Compound  Space group  Case  Method  Remark  Result
N on O's site in amorphous In-Ga-Zn oxide (In:Ga:Zn = 5:1:3)  -  at an O site originally bonded to Zn at 1.91 Å, Zn at 1.98 Å, In at 2.16 Å, In at 2.23 Å  r2SCAN meta-GGA  a learned potential made the glass; not checked against measurements, and a related check on crystals missed; one site in one model  (+/−) transition level above the valence band 0.34 eV
α-Al2O3  -  Sb_Al center, most favourable atomic arrangement for each defect charge  DD-r2SCAN  the supercell may bias an open shell's anisotropy; not checked against measurements  minimum principal component of the elastic dipole tensor, charge state -1, Fermi level at the valence band maximum (positive for expansion) 17.4 eV; intermediate principal component of the defect elastic dipole in charge state -1, Fermi energy at the valence-band maximum, positive for a defect that expands the host 38.7 eV; largest principal value of the elastic dipole tensor in charge state -1 with the Fermi level at the VBM (positive for lattice expansion) 38.7 eV
CuAu-ordered GaAlAs2  P-4m2  B on Al's site, an ordered alloy  r2SCAN meta-GGA  -  shortest B–As bond length, q = 0 2.16 Å; off-centre displacement of the B atom at charge 0 0.01 Å
otherwise H-covered 4H-SiC(000-1)  -  reaction C2H4(g) → C2H4* (addition to dangling bonds; one C atom bonds to each site) at two neighbouring top atoms (bare C and bare C), 0.98 nm² cell  HSE06-D3(BJ)//r2SCAN+rVV10  not checked against measurements  product energy referenced to the separated reactants -3.90 eV
sublimation Ga2(hmds)2(C7H17N2)2H2(s) → Ga2(hmds)2(C7H17N2)2H2(g) (C7H17N2 has SMILES CN(C)CC(C)(C)C[NH-])  -  molecular solid, P21/c, 2 f.u. per primitive cell  r2SCAN+rVV10//rev-vdW-DF2  the same calculation in rev-vdW-DF2 missed its lab check on differences between like compounds  static energy of sublimation ΔE_sub, phonons and molecular vibrations excluded 184.3 kJ mol⁻¹; ΔH_sub(298 K) estimated as ΔE_static − 2RT 179.3 kJ mol⁻¹
non-crystalline In-Zn oxide of metal composition In:Zn = 1:5  -  Zn atom (bonded to 4 O; 3.41 Å from the defect) at an O vacancy holding one H (charge +1; as H on metal; the missing O was bonded to 4 Zn; nearest metals Zn at 2.0 Å, Zn at 2.1 Å, Zn at 2.2 Å, Zn at 2.6 Å and Zn at 3.6 Å)  r2SCAN meta-GGA  such values missed their lab check; a learned potential made the glass; includes a lasting rearrangement of the glass; the sign means little, as η is near 1  ⁶⁷Zn C_Q 16.0 MHz; electric-field-gradient (EFG) asymmetry η 0.93
HfO2/Si(001) interface  -  added Cl atom (bonded to 1 Si at 2.08 Å; 1.3 Å into the amorphous HfO2 from the interface) at a Si dangling bond (backed by three Si) with added Cl (charge 0; 0.3 Å into the amorphous HfO2 from the interface) in a stack  r2SCAN ΔSCF on HSE06 geometries  atoms' shifts narrowly missed their lab check; one small model of the interface  Cl 2p3/2 binding energy relative to the Si valence band maximum, calibrated to one experimental peak 198.61 eV
single Cl-for-O substitution in an amorphous oxide with cation composition In:Ga:Zn = 1:2:1  -  -  DD-PBE0  a learned potential made the glass; not checked against measurements; the sites that gave a value needn't be typical  site-to-site spread (1σ) in the reaction energy of filling V_O from ½Cl2 (empty q = 0, filled q = +1, E_F at the CBM) 0.61 eV; site-to-site spread (1σ) in the reaction energy of filling V_O from ½Cl2 (empty q = +2, filled q = +1, E_F at the CBM) 0.52 eV